DFT results

At the r2SCAN+U+rVV10 level, rhombohedral NiGeO₃ (R3̄) shows a shear modulus of 108 GPa and a Young's modulus of 278 GPa.